With PBEsol, we obtain for SmAgPb (space group P63mc) (+2.25% shear strain between [1-100] and [0001]) (remark: doubtful: the cells may be in different spin or electronic states, so their differences needn't come from the stated change) a strain energy of -1.619 meV per atom.